Computed values

With SevenNet-l3i5 (machine-learned potential), we obtain for monoclinic Sc6Zn6SnGe2 in C2/m a ΔHf of -0.51 eV per atom.
Calculations on cubic CeAu2In in Fm-3m with DFT (PBEsol) yield a net magnetization of 0.12 Bohr magnetons per atom.
With SevenNet-0 (machine-learned potential), we obtain for trigonal HfNbS2Te2 in P3m1 (remark: doubtful: it includes the strain energy of another functional's geometry) a ΔHf of -0.95 eV per atom.
Calculations on tetragonal ZrPt5Co2 in I4/mmm (FM) with hybrid DFT (HSE06) yield an electronic DOS in a window of about ±0.4 eV centered on the Fermi energy of 0.340 states/eV per atom, a spin polarisation of the electronic states near the Fermi level of -6.30 % and a maximum spin magnetic moment on a single atom of 2.487 Bohr magnetons.
Calculations on tetragonal Ta2Co9Ni in P4/mmm with DFT (PBEsol) yield an electronic DOS in a window of about ±0.4 eV centered on the Fermi energy of 1.119 states/eV per atom, a spin polarisation of the electronic states near the Fermi level of -38.59 %, a Voigt–Reuss–Hill shear modulus of 116.9 GPa, a Young's modulus E in the Hill approximation of 302.9 GPa, an elastic stiffness constant C11 of 354.2 GPa and an elastic stiffness constant C12 of 199.6 GPa.
Calculations on monoclinic PtNb2Te6 in C2/m (at 2 GPa) with optPBE-vdW yield an electronic DOS in a window of about ±0.2 eV centered on the Fermi energy of 0.272 states/eV per atom.
Calculations on monoclinic Na3Mn2BiO6 in C2 with EV93 yield a net magnetization of 0.00 Bohr magnetons per atom.
With DFT (PBEsol), we obtain for rhombohedral Sn4SiGe3 in R3m a ΔHf of 0.10 eV per atom.
With rev-vdW-DF2, we obtain for LiNCO in Cmcm an atomic volume of 10.4 Å3/atom.
Calculations on VWSe3Te in C2/m with DFT (PBEsol) yield an electronic DOS in a window of about ±0.4 eV centered on the Fermi energy of 0.493 states/eV per atom.
With DFT (r2SCAN), we obtain for orthorhombic WRuCoAl in Pmmm a net magnetization of 0.44 Bohr magnetons per atom.
Calculations on tetragonal carbon ditelluride in P4_2/mnm (at 2 GPa) with vdW-DF3-opt1 (remark: without LO-TO splitting) yield a maximum zone-center phonon frequency (no LO-TO splitting) of 1071 cm-1.